First-principles data

crystal  symmetry  case  functional  remark  result  experiment
Ag3 Nb1  Pm-3m  -  LDA  -  density of states within about 0.2 eV of the Fermi level 2.124 states/eV per atom; mean Fermi velocity 1.805 10⁵ m/s  -
Ir1 La1 Si3  I4mm  biaxially strained by -3% in the (001) plane  r2SCAN+SOC  -  density of states within about 0.2 eV of the Fermi level 0.271 states/eV per atom; energy relative to the unstrained cell 25.52 meV/atom; mean in-plane stress, positive in tension -7.852 GPa  -
Ge2 Pt2 Th1  P4/nmm  -  AM05  -  density of states within about 0.2 eV of the Fermi level 0.397 states/eV per atom  -
Au5Sn  R32  -  vdW-DF2  -  density of states within about 0.2 eV of the Fermi level 0.330 states/eV per atom  -
Li2 Se2 V1  P-4m2  -  r2SCAN  -  density of states within about 0.2 eV of the Fermi level 0.283 states/eV per atom; spin polarisation near the Fermi level 99.99 %; largest spin moment on one atom 2.490 μB  -
Hf1 N1 Ti1  Pmn2_1  -1.6% uniaxial strain parallel to [010]  r2SCAN  -  density of states within about 0.2 eV of the Fermi level 0.440 states/eV per atom; energy relative to the unstrained cell 1.194 meV/atom; uniaxial stress, positive in tension -1.313 GPa  -
NiAs-type TiS  -  -  PBE  -  density of states within about 0.2 eV of the Fermi level 0.561 states/eV per atom  -
Cu1 Ga1 Mn6 N2  Fm-3m  -  LDA  doubtful  density of states within about 0.2 eV of the Fermi level 1.232 states/eV per atom  -
B1 F4 In1 Te1  F-43m  -  r2SCAN  -  density of states within about 0.2 eV of the Fermi level 0.063 states/eV per atom  -
perovskite Sc3AlN  -  at the lattice parameters of Sc3InN  PBE  -  density of states within about 0.2 eV of the Fermi level 0.501 states/eV per atom; shear modulus (Hill average) 78.26 GPa; Young's modulus (Hill average) 183.8 GPa; elastic constant C11 196.2 GPa; elastic constant C12 42.88 GPa; elastic constant C44 79.33 GPa  unstrained Sc3AlN (cubic, Pm-3m): Young's modulus 249 GPa
Al2 As1 P1  R-3m  -  PBE+SOC  -  density of states within about 0.2 eV of the Fermi level 0.323 states/eV per atom; mean Fermi velocity 7.064 10⁵ m/s  -
C1 Ge3  P3m1  -  LDA  -  density of states within about 0.2 eV of the Fermi level 0.218 states/eV per atom; mean Fermi velocity 4.665 10⁵ m/s  -
Pd6 Sc1 Ta1  P4/mmm  +3% uniaxial strain parallel to [001]  LDA  doubtful  density of states within about 0.2 eV of the Fermi level 0.224 states/eV per atom  -
CsCl-type RuSi  -  (001) biaxial strain, ε∥ = +2%, ε⊥ = 0  PBE  doubtful  density of states within about 0.2 eV of the Fermi level 0.145 states/eV per atom  -
Pt1 Sn4  Ccce  -  r2SCAN  -  density of states within about 0.2 eV of the Fermi level 0.285 states/eV per atom  -
RuRh  Pm-3m  -  SCAN  -  density of states within about 0.2 eV of the Fermi level 1.332 states/eV per atom; mean Fermi velocity 4.926 10⁵ m/s; spin polarisation near the Fermi level -27.18 %; largest spin moment on one atom 1.345 μB  -